Calculated properties

compound; space group; functional; remark; heat of formation [eV per atom]
HfTa2Nb2C5; Imm2; LAK; doubtful: it includes the strain energy of another functional's geometry; -0.8
Sb₂SeTe₂; R3m, #160; PBE+D3(BJ); -; -0.2